Simulation summary

clean (10-10) surface of AlN, neutral Sc atom on Al's site, in-plane supercell area 1.23 nm² by r2SCAN+rVV10 => mean length of the Sc atom's bonds to the host (in the top atomic layer) 2.02 Å, mean length of the Sc atom's bonds to the host (in the second atomic layer) 2.06 Å, mean length of the Sc atom's bonds to the host (in the third atomic layer) 2.07 Å, mean length of the Sc atom's bonds to the host (in the fourth atomic layer) 2.05 Å, mean length of the Sc atom's bonds to the host (in the sixth atomic layer) 2.04 Å